When vacancy-assisted Fe migration in tantalum diboride (TaB$_{2}$) [#191] (on Ta's site, paired with a vacancy of Ta) is calculated with PBEsol on r2SCAN geometries (remark: the same calculation in r2SCAN missed its lab check; an upper bound), the activation energy for diffusion with a frozen-in vacancy concentration is 5.16 eV. When vacancy-assisted K migration in IrAl intermetallic [#221] (on Ir's site, paired with a vacancy of Ir) is calculated with RPBE on r2SCAN geometries (remark: the same calculation in r2SCAN missed its lab check; an upper bound), the activation energy for diffusion with a frozen-in vacancy concentration is 4.11 eV. We ran RPBE on r2SCAN geometries on vacancy-assisted Ge migration in ditantalum nitride (Ta$_{2}$N) [#162] (on Ta's site, paired with a vacancy of Ta) (remark: the same calculation in r2SCAN missed its lab check) and found that its activation energy for diffusion with a frozen-in vacancy concentration is 2.62 eV. We ran PBEsol on r2SCAN geometries on vacancy-assisted Mn migration in titanium silicon carbide (Ti$_{3}$SiC$_{2}$) [#194] (on Si's site, paired with a vacancy of Si) (remark: the same calculation in r2SCAN missed its lab check) and found that its activation energy for diffusion with a frozen-in vacancy concentration is 0.87 eV. We ran RPBE on r2SCAN geometries on vacancy-assisted Bi migration in titanium carbide (TiC) [#225] (on Ti's site, paired with a vacancy of Ti) (remark: the same calculation in r2SCAN missed its lab check; a lower path may be missing) and found that its activation energy for diffusion with a frozen-in vacancy concentration is 2.38 eV. We ran r²SCAN on vacancy-assisted Mg migration in niobium monocarbide (NbC) [#225] (on Nb's site, paired with a vacancy of Nb) (remark: this method missed its lab check) and found that its activation energy for diffusion with a frozen-in vacancy concentration is 5.04 eV. We ran PBEsol on r2SCAN geometries on vacancy-assisted Ni migration in niobium nitride (Nb$_{4}$N$_{3}$) [#139] (on Nb's site, paired with a vacancy of Nb) (remark: the same calculation in r2SCAN missed its lab check; a lower path may be missing) and found that its activation energy for diffusion with a frozen-in vacancy concentration is 3.04 eV. When vacancy-assisted Y migration in tantalum nitride (TaN) [#189] (on Ta's site, paired with a vacancy of Ta) is calculated with PBEsol on r2SCAN geometries (remark: the same calculation in r2SCAN missed its lab check; may not be converged with the cell's size), the activation energy for diffusion with a frozen-in vacancy concentration is 3.98 eV. We ran optB86b-vdW on r2SCAN geometries on vacancy-assisted Pt migration in hafnium carbide (HfC) [#225] (on C's site, paired with a vacancy of C) (remark: the same calculation in r2SCAN missed its lab check) and found that its activation energy for diffusion with a frozen-in vacancy concentration is 3.74 eV. When vacancy-assisted Os migration in zirconium disilicide (ZrSi$_{2}$) [#63] (on Zr's site, paired with a vacancy of Zr, axes c < a < b) is calculated with RPBE on r2SCAN geometries (remark: the same calculation in r2SCAN missed its lab check; an upper bound), the activation energy for diffusion with a frozen-in vacancy concentration is 3.27 eV. We ran RPBE on r2SCAN geometries on vacancy-assisted Hf migration in molybdenum disilicide (MoSi$_{2}$) [#139] (on Mo's site, paired with a vacancy of Mo) (remark: the same calculation in r2SCAN missed its lab check; may not be converged with the cell's size; an upper bound) and found that its activation energy for diffusion with a frozen-in vacancy concentration is 5.59 eV. When vacancy-assisted Ir migration in titanium nitride (TiN) [#225] (on N's site, paired with a vacancy of N) is calculated with r²SCAN (remark: this method missed its lab check), the activation energy for diffusion with a frozen-in vacancy concentration is 3.18 eV. We ran RPBE on r2SCAN geometries on the Mn–vacancy pair moving on the Ti sublattice in Ti$_{2}$CN [#141] (an ordered alloy) (remark: the same calculation in r2SCAN missed its lab check) and found that its activation energy for diffusion with a frozen-in vacancy concentration is 3.40 eV. When Na migration by the vacancy mechanism in Ti2AlC [P63/mmc] (on Al's site, paired with a vacancy of Al) is calculated with r²SCAN (remark: this method missed its lab check; a structure wasn't relaxed in its final electronic state), the activation energy for diffusion with a frozen-in vacancy concentration is 0.75 eV. We ran RPBE on r2SCAN geometries on vacancy-assisted Mn migration in vanadium nitride (VN) [#187] (on V's site, paired with a vacancy of V) (remark: the same calculation in r2SCAN missed its lab check) and found that its activation energy for diffusion with a frozen-in vacancy concentration is 2.21 eV. We ran optB86b-vdW on r2SCAN geometries on vacancy-assisted Sb migration in iridium oxide (IrO$_{2}$) [#136] (on Ir's site, paired with a vacancy of Ir) (remark: the same calculation in r2SCAN missed its lab check; a structure wasn't relaxed in its final electronic state) and found that its activation energy for diffusion with a frozen-in vacancy concentration is 4.39 eV. We ran r²SCAN on vacancy-assisted Pd migration in ruthenium aluminide (RuAl) [#221] (starting from Pd on Al's site and a vacancy of Al, whose lowest pair has Pd moved to Ru's site) (remark: this method missed its lab check; a structure wasn't relaxed in its final electronic state; a lower, disordered structure isn't counted; an upper bound; the vacancy wasn't relaxed in its final electronic state) and found that its activation energy for diffusion with a frozen-in vacancy concentration is 2.84 eV. We ran RPBE on r2SCAN geometries on Na migration by the vacancy mechanism in OsAl [Pm-3m] (on Os's site, paired with a vacancy of Os) (remark: the same calculation in r2SCAN missed its lab check; an upper bound) and found that its activation energy for diffusion with a frozen-in vacancy concentration is 2.42 eV. When Re migration by the vacancy mechanism in Ta2C [P-3m1] (on Ta's site, paired with a vacancy of Ta) is calculated with optB86b-vdW on r2SCAN geometries (remark: the same calculation in r2SCAN missed its lab check; a structure wasn't relaxed in its final electronic state), the activation energy for diffusion with a frozen-in vacancy concentration is 3.58 eV. When vacancy-assisted Si migration in platinum dialuminide (PtAl$_{2}$) [#225] (on Al's site, paired with a vacancy of Al) is calculated with r²SCAN (remark: this method missed its lab check), the activation energy for diffusion with a frozen-in vacancy concentration is 1.38 eV. When Ta migration by the vacancy mechanism in Ni2Si [Pnma] (on Ni's site, paired with a vacancy of Ni, axes b < a < c) is calculated with r²SCAN (remark: this method missed its lab check), the activation energy for diffusion with a frozen-in vacancy concentration is 1.50 eV. When vacancy-assisted Cd migration in nickel disilicide (NiSi$_{2}$) [#225] (on Si's site, paired with a vacancy of Si) is calculated with r²SCAN (remark: this method missed its lab check; an upper bound), the activation energy for diffusion with a frozen-in vacancy concentration is 1.38 eV. When vacancy-assisted Zr migration in vanadium aluminum carbide (V$_{2}$AlC) [#194] (on Al's site, paired with a vacancy of Al) is calculated with RPBE on r2SCAN geometries (remark: the same calculation in r2SCAN missed its lab check; an upper bound), the activation energy for diffusion with a frozen-in vacancy concentration is 0.79 eV. When vacancy-assisted K migration in niobium diboride (NbB$_{2}$) [#191] (on Nb's site, paired with a vacancy of Nb) is calculated with optB86b-vdW on r2SCAN geometries (remark: the same calculation in r2SCAN missed its lab check), the activation energy for diffusion with a frozen-in vacancy concentration is 6.11 eV. When vacancy-assisted K migration in niobium disilicide (NbSi$_{2}$) [#180] (on Si's site, paired with a vacancy of Si) is calculated with PBEsol on r2SCAN geometries (remark: the same calculation in r2SCAN missed its lab check), the activation energy for diffusion with a frozen-in vacancy concentration is 0.30 eV. When Cd migration by the vacancy mechanism in Mo2C [Pbcn] (on Mo's site, paired with a vacancy of Mo, axes a < c < b) is calculated with r²SCAN (remark: this method missed its lab check), the activation energy for diffusion with a frozen-in vacancy concentration is 2.52 eV. We ran optB86b-vdW on r2SCAN geometries on Ge migration by the vacancy mechanism in IrSi [Pnma] (on Si's site, paired with a vacancy of Si, axes b < a < c) (remark: the same calculation in r2SCAN missed its lab check) and found that its activation energy for diffusion with a frozen-in vacancy concentration is 1.20 eV. We ran PBEsol on r2SCAN geometries on vacancy-assisted Zr migration in palladium silicide (Pd$_{2}$Si) [#189] (on Pd's site, paired with a vacancy of Pd) (remark: the same calculation in r2SCAN missed its lab check; the whole cell distorts, so it may depend on the cell's size) and found that its activation energy for diffusion with a frozen-in vacancy concentration is 1.41 eV. We ran r²SCAN on vacancy-assisted Os migration in tungsten carbide (WC) [#187] (on C's site, paired with a vacancy of C) (remark: this method missed its lab check; an upper bound) and found that its activation energy for diffusion with a frozen-in vacancy concentration is 2.60 eV. We ran optB86b-vdW on r2SCAN geometries on vacancy-assisted Hf migration in dititanium nitride (Ti$_{2}$N) [#136] (on Ti's site, paired with a vacancy of Ti) (remark: the same calculation in r2SCAN missed its lab check) and found that its activation energy for diffusion with a frozen-in vacancy concentration is 2.14 eV. We ran optB86b-vdW on r2SCAN geometries on vacancy-assisted Re migration in copper dialuminide (CuAl$_{2}$) [#140] (on Al's site, paired with a vacancy of Al) (remark: the same calculation in r2SCAN missed its lab check) and found that its activation energy for diffusion with a frozen-in vacancy concentration is 0.97 eV. We ran optB86b-vdW on r2SCAN geometries on Ca migration by the vacancy mechanism in RhAl [Pm-3m] (on Rh's site, paired with a vacancy of Rh) (remark: the same calculation in r2SCAN missed its lab check; may not be converged with the cell's size; an upper bound) and found that its activation energy for diffusion with a frozen-in vacancy concentration is 3.16 eV.